Computed values

formula & space group & case & theory & remark & result \\
\hline
HfNbCrN$_3$(11$\bar{2}$0) slab & P3m1, No. 156 & 6.3 Å film & DFT (PBE) & doubtful & mean distance to the closest neighbouring atom 2.001 Å; slab thickness d between the centres of the outermost atoms 4.715 Å; closest atom–atom distance 1.837 Å \\
ordered Ga$_{0.5}$Al$_{0.5}$N(0 1 0) slab & Pmc2$_1$, No. 26 & 10.9 Å film & PBE0@PBE & - & theoretical E$_g$ 4.29 eV \\